Simulation summary

amorphous Si3N4 with 4.3 NH2 and 4.3 NH per nm², WF6 adsorbed, 1.16 nm² cell by rev-vdW-DF2//r²SCAN+rVV10 (remark: not checked against measurements; one patch of a glass that a learned potential made; the adsorbed molecule has a nearly broken bond; the slab has a lower form) → E_ads of the molecule (negative = bound) -1.05 eV